{"compound": "wurtzite-derived Zn2PN3", "system": "[100] axis strained by +2%, remaining dimensions unchanged", "method": "r2SCAN meta-GGA", "low-frequency dielectric constant": 10.9}
{"compound": "NaYIn2I6", "space_group": "R3", "method": "r2SCAN meta-GGA", "low-frequency dielectric constant": 12.8}